Simulation summary

crystal, space group, system, theory, strain energy [meV/atom], mean biaxial stress (tension positive) [GPa]
Ni7Mg, "Fm-3m, No. 225", biaxially strained by -1% in the (001) plane, PET-OMat-S (machine-learned potential), 1.457, -2.121